Relaxed structures from a DFT study of these cases:
- H2 adsorbed on amorphous TiO2 with 4.1 OH per nm², carrying the product of O-H* + RuCpEt(CO)2 → O-Ru(C5H5)(CO)2* + C2H6
- the reaction Ru(C5H5)(CO)2* + H2 → RuH(C5H5)(CO)2* + H* (with that H on an atom that held the fragment) on amorphous TiO2 with 4.1 OH per nm², carrying the product of O-H* + RuCpEt(CO)2 → O-Ru(C5H5)(CO)2* + C2H6
- the reaction Ru(C5H5)(CO)2* + H2 → RuH(CO)2* + CpH on amorphous TiO2 with 4.1 OH per nm², carrying the product of O-H* + RuCpEt(CO)2 → O-Ru(C5H5)(CO)2* + C2H6

They can include metastable forms and reference structures, such as a clean host or a free molecule. Learned potentials proposed many of the starting structures, and made any amorphous part.

A slab (C7H10O77RuTi36), relaxed in r2SCAN+rVV10 with the first 47 atoms held:
131
Lattice="13 0 0 -6.5 11.2583 0 0 0 30" pbc="T T F"
O 7.145 3.862 6
O -3.152 5.491 6.403
O 4.19 3.112 6.476
O 3.922 0.177 6.751
Ti 8.773 4.061 6.781
O -2.293 8.465 6.923
O 9.6 2.466 7.042
Ti 5.65 3.967 7.07
Ti -2.344 6.75 7.475
Ti 3.905 1.723 7.724
O 5.365 5.664 7.66
Ti -2.189 10.043 7.885
O -0.652 6.258 7.987
Ti 9.406 1.253 8.396
O 8.118 4.448 8.43
O 4.618 8.38 8.356
O 4.009 11.092 8.418
O 5.609 2.754 8.466
O 7.615 0.843 8.588
O 2.293 1.978 8.579
O -0.467 9.516 8.633
O -3.709 9.711 8.83
Ti 5.281 6.845 9.042
O 4.681 0.531 9.054
O -3.212 6.684 9.059
O 7.301 7.459 9.077
O 1.489 4.777 9.332
O 6.505 10.214 9.357
Ti 4.756 9.804 9.48
Ti 6.247 1.338 9.596
Ti 8.244 5.801 9.605
Ti 0.101 5.889 9.558
Ti -5.105 9.102 9.731
O 9.809 2.031 9.945
O 3.756 6.204 9.909
Ti 1.299 1.832 10.098
Ti 0.307 9.35 10.187
O 2.165 9.78 10.227
O -0.526 1.768 10.281
O 6.402 5.481 10.282
O 0.693 7.411 10.531
Ti 2.87 4.807 10.566
O -1.097 5.112 10.661
O 4.293 3.589 10.766
O 5.373 8.192 10.752
O -0.17 11.157 10.923
O 1.778 0.325 10.963
O 6.781 2.571 11.074
Ti 10.989 1.425 11.196
O 8.907 5.043 11.157
O 1.806 3.08 11.341
O -1.386 8.983 11.275
O 4.39 10.726 11.275
Ti 5.808 4.258 11.445
O -4.393 8.741 11.431
Ti -2.451 4.956 11.843
Ti 2.666 10.12 11.96
O 10.705 3.057 12.149
O 1.965 5.508 12.106
O 8.767 0.714 12.163
Ti 1.502 7.294 12.304
Ti -2.833 8.574 12.328
O 4.686 5.585 12.373
Ti 5.066 7.5 12.357
O 3.128 8.126 12.366
O 0.937 9.351 12.429
O -2.438 6.765 12.541
Ti -0.75 10.403 12.637
Ti 2.142 0.1 12.726
Ti 7.451 1.833 12.678
O -2.714 10.617 12.722
O 6.797 6.981 12.995
O 11.919 1.185 13.085
Ti 1.872 3.414 13.211
O 6.339 3.893 13.318
O 6.245 0.745 13.476
O 5.461 8.982 13.45
O 2.159 1.663 13.585
O -5.585 10.344 13.613
O -2.221 4.744 13.801
O 0.48 6.907 13.835
Ti -1.456 3 13.882
Ti 5.403 10.802 13.908
O 0.261 3.676 13.952
H 0.229 5.977 13.958
Ti 7.324 8.366 13.99
O -1.175 9.18 13.962
O 3.485 10.479 14.014
O 8.376 2.586 14.131
O -3.776 8.19 14.067
O 3.262 4.024 14.234
Ti 4.791 4.947 14.2
Ti -2.921 6.434 14.448
O 4.412 6.686 14.686
H 7.105 0.334 14.968
O 8.517 5.609 15.023
Ti 7.503 4.141 15.057
H -3.211 10.104 15.228
H 4.482 1.255 15.302
O 10.783 2.391 15.376
Ti -0.402 8.327 15.395
O 1.444 8.823 15.408
O 7.86 0.311 15.585
O -1.657 6.859 15.574
Ti 2.709 10.016 15.64
O 5.872 4.604 15.696
O 6.756 8.176 15.7
O 5.785 11.109 15.657
Ti 9.062 1.846 15.802
C -3.315 10.837 16.015
C 3.875 0.821 16.083
H 6.255 10.384 16.097
Ti 5.053 7.578 16.152
O 8.179 3.184 16.539
O 4.009 8.991 16.466
O -0.89 9.278 16.726
O 9.82 0.335 16.836
H 10.791 0.318 16.868
C -4.041 10.638 17.212
C 3.576 1.401 17.357
H -4.647 9.776 17.447
H 5.47 5.656 17.463
O 5.091 6.534 17.621
H 3.936 2.353 17.717
Ru -1.842 10.755 17.743
C 2.714 0.514 18.061
C 6.237 0.347 18.279
O 7.15 0.933 18.642
H 2.298 0.682 19.042
C -1.876 9.783 19.344
O -1.971 9.238 20.346

A slab (C7H12O77RuTi36), relaxed in r2SCAN+rVV10 with the first 47 atoms held:
133
Lattice="13 0 0 -6.5 11.2583 0 0 0 30" pbc="T T F"
O 7.145 3.862 6
O -3.152 5.491 6.403
O 4.19 3.112 6.476
O 3.922 0.177 6.751
Ti 8.773 4.061 6.781
O -2.293 8.465 6.923
O 9.6 2.466 7.042
Ti 5.65 3.967 7.07
Ti -2.344 6.75 7.475
Ti 3.905 1.723 7.724
O 5.365 5.664 7.66
Ti -2.189 10.043 7.885
O -0.652 6.258 7.987
Ti 9.406 1.253 8.396
O 8.118 4.448 8.43
O 4.618 8.38 8.356
O 4.009 11.092 8.418
O 5.609 2.754 8.466
O 7.615 0.843 8.588
O 2.293 1.978 8.579
O -0.467 9.516 8.633
O -3.709 9.711 8.83
Ti 5.281 6.845 9.042
O 4.681 0.531 9.054
O -3.212 6.684 9.059
O 7.301 7.459 9.077
O 1.489 4.777 9.332
O 6.505 10.214 9.357
Ti 4.756 9.804 9.48
Ti 6.247 1.338 9.596
Ti 8.244 5.801 9.605
Ti 0.101 5.889 9.558
Ti -5.105 9.102 9.731
O 9.809 2.031 9.945
O 3.756 6.204 9.909
Ti 1.299 1.832 10.098
Ti 0.307 9.35 10.187
O 2.165 9.78 10.227
O -0.526 1.768 10.281
O 6.402 5.481 10.282
O 0.693 7.411 10.531
Ti 2.87 4.807 10.566
O -1.097 5.112 10.661
O 4.293 3.589 10.766
O 5.373 8.192 10.752
O -0.17 11.157 10.923
O 1.778 0.325 10.963
O 6.783 2.572 11.073
Ti 10.988 1.425 11.196
O 8.907 5.045 11.157
O 1.806 3.08 11.341
O -1.385 8.983 11.28
O 4.391 10.725 11.275
Ti 5.808 4.258 11.444
O -4.392 8.738 11.431
Ti -2.451 4.957 11.843
Ti 2.666 10.121 11.961
O 10.706 3.058 12.148
O 1.965 5.507 12.106
O 8.77 0.716 12.162
Ti 1.504 7.294 12.304
Ti -2.836 8.575 12.33
O 4.687 5.585 12.374
Ti 5.067 7.5 12.357
O 3.13 8.126 12.367
O 0.939 9.352 12.43
O -2.437 6.766 12.545
Ti -0.749 10.401 12.639
Ti 2.142 0.101 12.727
Ti 7.454 1.835 12.676
O -2.715 10.616 12.726
O 6.798 6.982 12.995
O 11.916 1.185 13.086
Ti 1.871 3.416 13.21
O 6.339 3.892 13.318
O 6.25 0.746 13.474
O 5.461 8.981 13.45
O 2.157 1.664 13.585
O -5.585 10.343 13.611
O -2.226 4.742 13.801
O 0.488 6.915 13.838
Ti -1.457 3.001 13.882
Ti 5.401 10.801 13.907
O 0.259 3.677 13.951
H 0.234 5.987 13.966
Ti 7.325 8.367 13.991
O -1.169 9.189 13.972
O 3.482 10.476 14.015
O 8.379 2.587 14.131
O -3.775 8.192 14.07
O 3.26 4.025 14.235
Ti 4.79 4.945 14.201
Ti -2.92 6.434 14.45
O 4.413 6.684 14.689
H 7.11 0.338 14.964
O 8.514 5.608 15.018
Ti 7.502 4.14 15.056
H 4.563 1.17 15.209
H -3.282 10.097 15.29
O 10.785 2.392 15.378
Ti -0.409 8.332 15.408
O 1.436 8.829 15.432
O 7.862 0.315 15.584
O -1.644 6.849 15.566
Ti 2.709 10.018 15.646
O 5.87 4.598 15.697
O 6.754 8.18 15.7
O 5.784 11.104 15.656
Ti 9.065 1.848 15.803
C 3.946 0.82 16.022
C -3.324 10.878 16.037
H 6.243 10.37 16.093
Ti 5.053 7.578 16.153
O 8.179 3.185 16.54
O 4.009 8.99 16.469
O -0.918 9.274 16.738
O 9.821 0.335 16.837
H 10.792 0.318 16.869
C 3.708 1.489 17.262
C -4.037 10.799 17.253
H -4.214 7.42 17.439
H 5.478 5.654 17.458
H -3.482 7.533 17.522
H 4.138 2.433 17.561
O 5.104 6.534 17.621
H -4.684 9.99 17.554
Ru -1.822 10.799 17.736
C 2.808 0.7 18.033
C 6.282 0.332 18.285
O 7.213 0.887 18.655
H 2.422 0.949 19.009
C -1.913 9.844 19.345
O -2.041 9.31 20.349

A slab (C7H10O77RuTi36), relaxed in r2SCAN+rVV10 with the first 47 atoms held:
131
Lattice="13 0 0 -6.5 11.2583 0 0 0 30" pbc="T T F"
O 7.145 3.862 6
O -3.152 5.491 6.403
O 4.19 3.112 6.476
O 3.922 0.177 6.751
Ti 8.773 4.061 6.781
O -2.293 8.465 6.923
O 9.6 2.466 7.042
Ti 5.65 3.967 7.07
Ti -2.344 6.75 7.475
Ti 3.905 1.723 7.724
O 5.365 5.664 7.66
Ti -2.189 10.043 7.885
O -0.652 6.258 7.987
Ti 9.406 1.253 8.396
O 8.118 4.448 8.43
O 4.618 8.38 8.356
O 4.009 11.092 8.418
O 5.609 2.754 8.466
O 7.615 0.843 8.588
O 2.293 1.978 8.579
O -0.467 9.516 8.633
O -3.709 9.711 8.83
Ti 5.281 6.845 9.042
O 4.681 0.531 9.054
O -3.212 6.684 9.059
O 7.301 7.459 9.077
O 1.489 4.777 9.332
O 6.505 10.214 9.357
Ti 4.756 9.804 9.48
Ti 6.247 1.338 9.596
Ti 8.244 5.801 9.605
Ti 0.101 5.889 9.558
Ti -5.105 9.102 9.731
O 9.809 2.031 9.945
O 3.756 6.204 9.909
Ti 1.299 1.832 10.098
Ti 0.307 9.35 10.187
O 2.165 9.78 10.227
O -0.526 1.768 10.281
O 6.402 5.481 10.282
O 0.693 7.411 10.531
Ti 2.87 4.807 10.566
O -1.097 5.112 10.661
O 4.293 3.589 10.766
O 5.373 8.192 10.752
O -0.17 11.157 10.923
O 1.778 0.325 10.963
O 6.781 2.572 11.074
Ti 10.988 1.425 11.196
O 8.907 5.044 11.157
O 1.806 3.081 11.341
O -1.385 8.982 11.278
O 4.39 10.726 11.274
Ti 5.808 4.258 11.445
O -4.395 8.737 11.431
Ti -2.45 4.955 11.843
Ti 2.665 10.121 11.96
O 10.705 3.057 12.15
O 1.965 5.508 12.107
O 8.767 0.714 12.163
Ti 1.503 7.294 12.304
Ti -2.836 8.573 12.326
O 4.687 5.586 12.373
Ti 5.067 7.501 12.359
O 3.129 8.126 12.367
O 0.938 9.351 12.429
O -2.436 6.765 12.541
Ti -0.75 10.401 12.641
Ti 2.144 0.101 12.727
Ti 7.449 1.833 12.678
O -2.715 10.612 12.722
O 6.799 6.981 12.995
O 11.92 1.185 13.085
Ti 1.875 3.415 13.211
O 6.34 3.894 13.318
O 5.464 8.983 13.45
O 6.244 0.746 13.476
O 2.167 1.664 13.584
O -5.583 10.346 13.614
O -2.217 4.745 13.801
O 0.481 6.908 13.835
Ti -1.455 3 13.883
Ti 5.405 10.804 13.91
O 0.263 3.673 13.954
H 0.228 5.979 13.958
Ti 7.327 8.367 13.989
O -1.168 9.188 13.973
O 3.487 10.48 14.016
O 8.376 2.586 14.131
O -3.772 8.192 14.066
O 3.263 4.027 14.235
Ti 4.792 4.949 14.201
Ti -2.918 6.435 14.448
O 4.414 6.688 14.685
H 7.105 0.333 14.97
O 8.52 5.609 15.021
Ti 7.504 4.142 15.056
H -3.179 10.12 15.208
H 4.457 1.293 15.354
O 10.783 2.392 15.376
Ti -0.398 8.327 15.401
O 1.449 8.82 15.413
O 7.861 0.31 15.586
O -1.655 6.86 15.574
Ti 2.712 10.016 15.642
O 5.875 4.607 15.695
O 6.76 8.174 15.698
O 5.789 11.115 15.658
Ti 9.062 1.847 15.802
C -3.307 10.831 16.012
C 3.852 0.826 16.117
H 6.266 10.396 16.1
Ti 5.056 7.579 16.152
O 8.18 3.185 16.539
O 4.015 8.994 16.466
O -0.885 9.274 16.734
O 9.82 0.336 16.837
H 10.792 0.322 16.87
C -4.041 10.585 17.197
C 3.527 1.368 17.403
H -4.633 9.704 17.402
H 5.47 5.658 17.465
O 5.093 6.537 17.622
H 3.861 2.319 17.791
Ru -1.853 10.739 17.754
C 2.677 0.445 18.074
C 6.22 0.349 18.283
O 7.127 0.948 18.641
H 2.249 0.578 19.055
C -1.872 9.765 19.353
O -1.957 9.218 20.355

A slab (C7H12O77RuTi36), relaxed in r2SCAN+rVV10 with the first 47 atoms held:
133
Lattice="13 0 0 -6.5 11.2583 0 0 0 30" pbc="T T F"
O 7.145 3.862 6
O -3.152 5.491 6.403
O 4.19 3.112 6.476
O 3.922 0.177 6.751
Ti 8.773 4.061 6.781
O -2.293 8.465 6.923
O 9.6 2.466 7.042
Ti 5.65 3.967 7.07
Ti -2.344 6.75 7.475
Ti 3.905 1.723 7.724
O 5.365 5.664 7.66
Ti -2.189 10.043 7.885
O -0.652 6.258 7.987
Ti 9.406 1.253 8.396
O 8.118 4.448 8.43
O 4.618 8.38 8.356
O 4.009 11.092 8.418
O 5.609 2.754 8.466
O 7.615 0.843 8.588
O 2.293 1.978 8.579
O -0.467 9.516 8.633
O -3.709 9.711 8.83
Ti 5.281 6.845 9.042
O 4.681 0.531 9.054
O -3.212 6.684 9.059
O 7.301 7.459 9.077
O 1.489 4.777 9.332
O 6.505 10.214 9.357
Ti 4.756 9.804 9.48
Ti 6.247 1.338 9.596
Ti 8.244 5.801 9.605
Ti 0.101 5.889 9.558
Ti -5.105 9.102 9.731
O 9.809 2.031 9.945
O 3.756 6.204 9.909
Ti 1.299 1.832 10.098
Ti 0.307 9.35 10.187
O 2.165 9.78 10.227
O -0.526 1.768 10.281
O 6.402 5.481 10.282
O 0.693 7.411 10.531
Ti 2.87 4.807 10.566
O -1.097 5.112 10.661
O 4.293 3.589 10.766
O 5.373 8.192 10.752
O -0.17 11.157 10.923
O 1.778 0.325 10.963
O 6.783 2.572 11.073
Ti 10.989 1.425 11.196
O 8.906 5.044 11.157
O 1.806 3.081 11.341
O -1.385 8.983 11.278
O 4.391 10.725 11.275
Ti 5.808 4.258 11.444
O -4.392 8.739 11.431
Ti -2.451 4.957 11.843
Ti 2.666 10.12 11.961
O 10.706 3.058 12.147
O 1.965 5.507 12.106
O 8.77 0.716 12.162
Ti 1.503 7.294 12.304
Ti -2.834 8.576 12.33
O 4.687 5.585 12.374
Ti 5.067 7.5 12.357
O 3.129 8.126 12.367
O 0.938 9.352 12.43
O -2.437 6.766 12.544
Ti -0.749 10.402 12.638
Ti 2.142 0.101 12.727
Ti 7.454 1.835 12.676
O -2.715 10.617 12.724
O 6.798 6.983 12.995
O 11.916 1.185 13.086
Ti 1.87 3.416 13.21
O 6.339 3.892 13.318
O 6.25 0.746 13.474
O 5.46 8.982 13.45
O 2.157 1.664 13.585
O -5.586 10.344 13.611
O -2.227 4.742 13.801
O 0.488 6.915 13.838
Ti -1.458 3.001 13.882
Ti 5.4 10.801 13.907
O 0.259 3.677 13.951
H 0.233 5.986 13.966
Ti 7.324 8.368 13.991
O -1.172 9.185 13.967
O 3.481 10.476 14.016
O 8.379 2.587 14.131
O -3.775 8.192 14.07
O 3.26 4.025 14.235
Ti 4.79 4.945 14.201
Ti -2.921 6.434 14.45
O 4.413 6.684 14.688
H 7.109 0.339 14.964
O 8.513 5.608 15.018
Ti 7.502 4.14 15.056
H 4.559 1.185 15.218
H -3.273 10.105 15.276
O 10.785 2.392 15.378
Ti -0.41 8.332 15.405
O 1.434 8.83 15.43
O 7.862 0.315 15.585
O -1.645 6.849 15.566
Ti 2.708 10.018 15.646
O 5.87 4.598 15.697
O 6.753 8.181 15.7
O 5.783 11.104 15.657
Ti 9.064 1.848 15.803
C 3.94 0.826 16.026
C -3.323 10.88 16.029
H 6.243 10.37 16.093
Ti 5.052 7.578 16.153
O 8.179 3.185 16.54
O 4.008 8.99 16.469
O -0.92 9.275 16.734
O 9.821 0.335 16.837
H 10.792 0.318 16.869
C -4.041 10.788 17.241
C 3.693 1.484 17.271
H 5.477 5.654 17.456
H -4.218 7.399 17.46
H -3.485 7.516 17.528
H -4.686 9.972 17.533
H 4.116 2.429 17.578
O 5.104 6.534 17.62
Ru -1.829 10.797 17.734
C 2.793 0.684 18.03
C 6.275 0.332 18.284
O 7.203 0.89 18.655
H 2.402 0.924 19.007
C -1.918 9.839 19.341
O -2.045 9.3 20.343

A slab (C7H12O77RuTi36), relaxed in r2SCAN+rVV10 with the first 47 atoms held:
133
Lattice="13 0 0 -6.5 11.2583 0 0 0 30" pbc="T T F"
O 7.145 3.862 6
O -3.152 5.491 6.403
O 4.19 3.112 6.476
O 3.922 0.177 6.751
Ti 8.773 4.061 6.781
O -2.293 8.465 6.923
O 9.6 2.466 7.042
Ti 5.65 3.967 7.07
Ti -2.344 6.75 7.475
Ti 3.905 1.723 7.724
O 5.365 5.664 7.66
Ti -2.189 10.043 7.885
O -0.652 6.258 7.987
Ti 9.406 1.253 8.396
O 8.118 4.448 8.43
O 4.618 8.38 8.356
O 4.009 11.092 8.418
O 5.609 2.754 8.466
O 7.615 0.843 8.588
O 2.293 1.978 8.579
O -0.467 9.516 8.633
O -3.709 9.711 8.83
Ti 5.281 6.845 9.042
O 4.681 0.531 9.054
O -3.212 6.684 9.059
O 7.301 7.459 9.077
O 1.489 4.777 9.332
O 6.505 10.214 9.357
Ti 4.756 9.804 9.48
Ti 6.247 1.338 9.596
Ti 8.244 5.801 9.605
Ti 0.101 5.889 9.558
Ti -5.105 9.102 9.731
O 9.809 2.031 9.945
O 3.756 6.204 9.909
Ti 1.299 1.832 10.098
Ti 0.307 9.35 10.187
O 2.165 9.78 10.227
O -0.526 1.768 10.281
O 6.402 5.481 10.282
O 0.693 7.411 10.531
Ti 2.87 4.807 10.566
O -1.097 5.112 10.661
O 4.293 3.589 10.766
O 5.373 8.192 10.752
O -0.17 11.157 10.923
O 1.778 0.325 10.963
O 6.779 2.566 11.079
Ti 10.988 1.425 11.198
O 8.906 5.034 11.153
O -1.407 8.992 11.233
O 1.807 3.08 11.342
O 4.385 10.728 11.272
Ti 5.807 4.259 11.445
O -4.389 8.786 11.443
Ti -2.452 4.955 11.842
Ti 2.666 10.112 11.959
O 1.965 5.51 12.105
O 8.767 0.714 12.164
O 10.71 3.056 12.152
Ti 1.498 7.29 12.307
Ti -2.811 8.58 12.338
O 4.688 5.586 12.371
Ti 5.068 7.506 12.361
O 3.124 8.132 12.37
O 0.931 9.355 12.423
O -2.459 6.763 12.533
Ti -0.756 10.415 12.611
Ti 2.135 0.078 12.722
Ti 7.456 1.829 12.68
O -2.702 10.655 12.719
O 6.788 6.994 13.006
O 11.907 1.176 13.104
Ti 1.872 3.396 13.211
O 6.338 3.894 13.322
O 5.452 9.001 13.441
O 6.259 0.727 13.486
O 2.153 1.644 13.58
O -5.584 10.351 13.66
O -2.218 4.749 13.802
O 0.485 6.912 13.839
O -1.231 9.093 13.835
Ti -1.459 3.006 13.888
Ti 5.386 10.801 13.937
O 0.262 3.663 13.958
H 0.257 5.98 13.988
Ti 7.319 8.376 14.014
O 3.46 10.482 14.04
O 8.381 2.589 14.13
O -3.796 8.176 14.078
O 3.261 4.013 14.225
Ti 4.782 4.948 14.197
Ti -2.935 6.441 14.45
O 4.387 6.686 14.677
H 7.092 0.353 14.986
O 8.518 5.6 15.029
H 4.469 0.798 15.105
Ti 7.49 4.143 15.054
O 10.786 2.398 15.389
Ti -0.484 8.376 15.355
O 1.356 8.873 15.445
O 7.838 0.338 15.614
O -1.674 6.872 15.587
O 5.87 4.625 15.693
O 6.705 8.173 15.705
Ti 2.668 10.025 15.66
O 5.771 11.076 15.699
Ti 9.062 1.853 15.8
H 1.965 0.277 15.898
C 4.08 0.948 16.101
H 6.139 10.287 16.131
Ti 5.011 7.562 16.161
C 2.769 0.639 16.521
O 8.152 3.171 16.545
O 3.957 8.975 16.469
O -1.102 9.408 16.561
O 9.805 0.34 16.847
H 10.777 0.313 16.872
C 4.828 1.429 17.216
H 5.852 1.771 17.204
H 5.41 5.633 17.472
O 5.025 6.51 17.622
Ru -2.308 10.57 17.717
C 2.685 0.918 17.929
C -3.491 9.14 18.008
O -4.273 8.331 18.212
C 3.949 1.421 18.346
H -1.368 6.869 18.259
H 1.807 0.816 18.546
H -1.149 6.876 18.97
C -1.337 10.129 19.248
H 4.201 1.743 19.344
O -0.769 9.927 20.222

A slab (C7H10O77RuTi36), relaxed in r2SCAN+rVV10 with the first 47 atoms held:
131
Lattice="13 0 0 -6.5 11.2583 0 0 0 30" pbc="T T F"
O 7.145 3.862 6
O -3.152 5.491 6.403
O 4.19 3.112 6.476
O 3.922 0.177 6.751
Ti 8.773 4.061 6.781
O -2.293 8.465 6.923
O 9.6 2.466 7.042
Ti 5.65 3.967 7.07
Ti -2.344 6.75 7.475
Ti 3.905 1.723 7.724
O 5.365 5.664 7.66
Ti -2.189 10.043 7.885
O -0.652 6.258 7.987
Ti 9.406 1.253 8.396
O 8.118 4.448 8.43
O 4.618 8.38 8.356
O 4.009 11.092 8.418
O 5.609 2.754 8.466
O 7.615 0.843 8.588
O 2.293 1.978 8.579
O -0.467 9.516 8.633
O -3.709 9.711 8.83
Ti 5.281 6.845 9.042
O 4.681 0.531 9.054
O -3.212 6.684 9.059
O 7.301 7.459 9.077
O 1.489 4.777 9.332
O 6.505 10.214 9.357
Ti 4.756 9.804 9.48
Ti 6.247 1.338 9.596
Ti 8.244 5.801 9.605
Ti 0.101 5.889 9.558
Ti -5.105 9.102 9.731
O 9.809 2.031 9.945
O 3.756 6.204 9.909
Ti 1.299 1.832 10.098
Ti 0.307 9.35 10.187
O 2.165 9.78 10.227
O -0.526 1.768 10.281
O 6.402 5.481 10.282
O 0.693 7.411 10.531
Ti 2.87 4.807 10.566
O -1.097 5.112 10.661
O 4.293 3.589 10.766
O 5.373 8.192 10.752
O -0.17 11.157 10.923
O 1.778 0.325 10.963
O 6.782 2.572 11.074
Ti 10.989 1.425 11.196
O 8.907 5.044 11.157
O 1.806 3.08 11.342
O -1.385 8.982 11.278
O 4.39 10.726 11.274
Ti 5.808 4.258 11.445
O -4.395 8.738 11.431
Ti -2.45 4.955 11.843
Ti 2.666 10.121 11.96
O 10.705 3.057 12.149
O 1.965 5.507 12.107
O 8.767 0.714 12.163
Ti 1.503 7.294 12.304
Ti -2.836 8.573 12.326
O 4.687 5.586 12.373
Ti 5.067 7.501 12.358
O 3.129 8.126 12.367
O 0.938 9.351 12.429
O -2.436 6.765 12.541
Ti -0.75 10.401 12.64
Ti 2.143 0.101 12.727
Ti 7.45 1.833 12.677
O -2.715 10.612 12.723
O 6.798 6.981 12.996
O 11.92 1.185 13.085
Ti 1.875 3.415 13.211
O 6.339 3.893 13.318
O 5.464 8.983 13.45
O 6.244 0.746 13.476
O 2.165 1.664 13.585
O -5.583 10.345 13.614
O -2.217 4.744 13.801
O 0.481 6.908 13.835
Ti -1.455 3 13.882
Ti 5.405 10.804 13.909
O 0.263 3.673 13.953
H 0.229 5.979 13.959
Ti 7.326 8.367 13.99
O -1.167 9.188 13.972
O 3.487 10.479 14.015
O 8.376 2.586 14.131
O -3.773 8.191 14.066
O 3.263 4.027 14.236
Ti 4.792 4.949 14.2
Ti -2.918 6.435 14.448
O 4.413 6.688 14.686
H 7.106 0.333 14.968
O 8.52 5.609 15.021
Ti 7.504 4.142 15.056
H -3.193 10.109 15.221
H 4.479 1.267 15.325
O 10.783 2.392 15.376
Ti -0.398 8.327 15.402
O 1.448 8.821 15.414
O 7.861 0.31 15.585
O -1.655 6.86 15.574
Ti 2.712 10.016 15.642
O 5.875 4.608 15.695
O 6.759 8.175 15.699
O 5.788 11.113 15.658
Ti 9.062 1.846 15.801
C -3.308 10.833 16.015
C 3.871 0.821 16.098
H 6.261 10.391 16.099
Ti 5.056 7.578 16.152
O 8.179 3.185 16.538
O 4.015 8.993 16.466
O -0.886 9.274 16.735
O 9.82 0.336 16.837
H 10.791 0.321 16.87
C -4.04 10.616 17.205
C 3.56 1.386 17.376
H -4.641 9.747 17.428
H 5.471 5.657 17.466
O 5.093 6.536 17.622
H 3.909 2.338 17.748
Ru -1.845 10.748 17.751
C 2.7 0.486 18.065
C 6.232 0.344 18.286
O 7.144 0.934 18.647
H 2.277 0.641 19.046
C -1.877 9.778 19.353
O -1.968 9.232 20.355

A slab (C2H6O77RuTi36), relaxed in r2SCAN+rVV10 with the first 47 atoms held:
122
Lattice="13 0 0 -6.5 11.2583 0 0 0 30" pbc="T T F"
O 7.145 3.862 6
O -3.152 5.491 6.403
O 4.19 3.112 6.476
O 3.922 0.177 6.751
Ti 8.773 4.061 6.781
O -2.293 8.465 6.923
O 9.6 2.466 7.042
Ti 5.65 3.967 7.07
Ti -2.344 6.75 7.475
Ti 3.905 1.723 7.724
O 5.365 5.664 7.66
Ti -2.189 10.043 7.885
O -0.652 6.258 7.987
Ti 9.406 1.253 8.396
O 8.118 4.448 8.43
O 4.618 8.38 8.356
O 4.009 11.092 8.418
O 5.609 2.754 8.466
O 7.615 0.843 8.588
O 2.293 1.978 8.579
O -0.467 9.516 8.633
O -3.709 9.711 8.83
Ti 5.281 6.845 9.042
O 4.681 0.531 9.054
O -3.212 6.684 9.059
O 7.301 7.459 9.077
O 1.489 4.777 9.332
O 6.505 10.214 9.357
Ti 4.756 9.804 9.48
Ti 6.247 1.338 9.596
Ti 8.244 5.801 9.605
Ti 0.101 5.889 9.558
Ti -5.105 9.102 9.731
O 9.809 2.031 9.945
O 3.756 6.204 9.909
Ti 1.299 1.832 10.098
Ti 0.307 9.35 10.187
O 2.165 9.78 10.227
O -0.526 1.768 10.281
O 6.402 5.481 10.282
O 0.693 7.411 10.531
Ti 2.87 4.807 10.566
O -1.097 5.112 10.661
O 4.293 3.589 10.766
O 5.373 8.192 10.752
O -0.17 11.157 10.923
O 1.778 0.325 10.963
O 6.78 2.574 11.064
Ti 10.986 1.422 11.199
O 8.909 5.037 11.153
O -1.4 8.981 11.236
O 1.808 3.08 11.344
O 4.393 10.721 11.276
Ti 5.806 4.262 11.445
O -4.386 8.768 11.435
Ti -2.449 4.955 11.845
Ti 2.667 10.105 11.953
O 8.79 0.719 12.135
O 1.964 5.518 12.099
O 10.706 3.058 12.157
Ti 1.494 7.29 12.304
Ti -2.815 8.571 12.331
O 4.69 5.583 12.376
Ti 5.066 7.504 12.36
O 3.121 8.131 12.367
O 0.932 9.355 12.42
O -2.451 6.757 12.544
Ti 7.47 1.82 12.645
Ti -0.767 10.411 12.616
Ti 2.135 0.076 12.729
O -2.706 10.635 12.703
O 6.79 6.996 12.989
O 11.891 1.179 13.104
Ti 1.871 3.381 13.214
O 6.354 3.892 13.32
O 6.307 0.71 13.471
O 5.426 8.982 13.472
O 2.144 1.637 13.589
O -5.609 10.341 13.629
O -2.208 4.751 13.811
O 0.453 6.897 13.823
Ti -1.46 3.005 13.892
O -1.22 9.097 13.851
Ti 5.39 10.798 13.931
O 0.255 3.662 13.95
H 0.224 5.964 13.96
Ti 7.316 8.371 14.008
O 3.441 10.508 14.042
O 8.375 2.537 14.131
O -3.8 8.163 14.066
O 3.26 4.016 14.211
Ti 4.786 4.938 14.2
Ti -2.94 6.439 14.458
O 4.391 6.667 14.691
H 7.104 0.356 14.864
O 8.524 5.558 15.02
Ti 7.481 4.113 15.052
Ti -0.446 8.34 15.331
O 10.768 2.406 15.403
O 1.421 8.784 15.374
O 7.712 0.271 15.64
O -1.687 6.905 15.601
Ti 2.694 9.961 15.644
O 5.882 4.62 15.694
O 6.735 8.121 15.699
O 5.749 11.11 15.679
Ti 9.069 1.828 15.781
H 5.152 0.676 16.189
Ti 5.042 7.538 16.166
H 6.28 10.453 16.152
O 8.147 3.109 16.55
O 3.981 8.959 16.46
O -0.811 9.507 16.552
O 9.748 0.302 16.833
H 10.716 0.282 16.923
Ru 6.22 0.005 17.236
H 5.403 5.621 17.556
O 5.047 6.516 17.641
C 4.791 0.028 18.376
C 0.958 10.53 18.6
O 3.871 0.048 19.06
O 1.56 10.178 19.503
